Calculated properties

Calculations on Rb2MgZnSTe2 (Cm) with r²SCAN yield a static dielectric constant of 8.8.